Calculated properties

AuCu5 (Cmmm, No. 65), (100) face, film thickness 5.5 Å; r2SCAN meta-GGA; ⟨dNN⟩: 2.514 Å; film thickness (nucleus to nucleus): 3.837 Å; separation of the closest pair of atoms: 2.463 Å
ordered Zr0.5Ti0.5Se2 (P2/m, No. 10), Ta_Ti, on 1 of 4 sublattice sites; TM; average DOS within approximately ±0.4 eV of the Fermi level: 0.345 states/eV per atom